Formula, Space group, System, Method, Remark, Percentage of ballistic conductance due to states more than 75% localized within 5 Å of the surface [%]
hexagonal Co, "P6_3/mmc, no. 194", "unsupported (10-10) film with a thickness of 2.98 nm, made, 28 atomic layers thick, Co termination on both sides, each cut 0.71 Å above the adjacent plane, at 300 K, current ∥ [1-210], atomic-sphere projection", PBEsol, a lower magnetic state may have been missed, 7